{"formula": "BaSrTiSnO6", "sg": "Pmmm", "xc": "DFT-PBEsol", "remark": "doubtful: the cell and its end members may not have kept one structure", "ΔH_mix relative to Ba2TiSnO6 (P4/mmm) and Sr2TiSnO6 (P4/mmm) [meV/atom]": 2.419}